First-principles data

monoclinic Al$_3$InBr$_{12}$ (C2, No. 5)
functional: HSE06+D3
E$_{mix}$ (ref. InBr$_3$ and AlBr$_3$, both C2/m): 4.876 meV/atom